Calculated properties

r2SCAN gives Zn diffusion along the Σ7 (321)[-111] symmetric tilt grain boundary in fcc Al (remark: this method missed its lab check) an Em of the substitutional Zn–Al vacancy pair along [-111] of 0.67 eV, an Em of the substitutional Zn–Al vacancy pair along [1-45] of 0.71 eV, a migration activation energy Em of interstitial(cy) Zn parallel to [-111] of 0.86 eV and a migration activation energy Em of interstitial(cy) Zn parallel to [1-45] of 0.89 eV.